Computed values

single Zr atom adsorbed on Ag(111) by r2SCAN+rVV10 -> nearest Ag neighbor distance at the minimum-energy binding site 2.70 Å, elevation above the unadsorbed surface's outermost atom at the energetically lowest site 2.04 Å, net atomic charge from Bader analysis at the most stable site 0.98 e, absolute Hirshfeld spin moment of the adatom at its most stable site 1.83 Bohr magnetons